Compound; Space group; Functional; Enthalpy of formation [eV/atom]
GaTi4B6; Pmmm, no. 47; DFT-r2SCAN; -0.97
NiCuO3; Cmmm, no. 65; DFT-r2SCAN; -0.83
Ba3Sb2P4; P4/mmm; DFT-r2SCAN; -0.65
Ir3Sm3O11; Pn-3, no. 201; DFT-r2SCAN; -2.17
Pb2Os5Na3; P-3m1, no. 164; DFT-r2SCAN; -0.03
PtMgLa2Se5; Pc, no. 7; r2SCAN+rVV10; -1.68
TiTcO4; C2/m; DFT-r2SCAN; -2.49
ReMn3N4; I222, no. 23; DFT-r2SCAN; -0.43
Ta3Te5; P21/m, no. 11; r2SCAN+rVV10; -0.37
ZrSc4N2; R3m, no. 160; DFT-r2SCAN; -1.20
SnAg2Sc; Cmcm, no. 63; DFT-r2SCAN; -0.34
In3O5; P-1; DFT-r2SCAN; -1.62
CaCu2B2O6; I-42m, no. 121; r2SCAN+U; -2.17
Ru2Ti3O10; P42/mnm, no. 136; r2SCAN+U; -2.46
Ni2Y2O5; Pna21, no. 33; r2SCAN+U; -2.62
Hf2AgSe4; P2/m, no. 10; r2SCAN+rVV10; -1.21